Calculated properties

Calculations on Ba2CuWO6 in C2, monoclinic with r2SCAN+U yield a nearest neighbours (W–O) of 1.88 Å, a nearest neighbours (Cu–O) of 1.96 Å and a nearest neighbours (Ba–O) of 2.69 Å.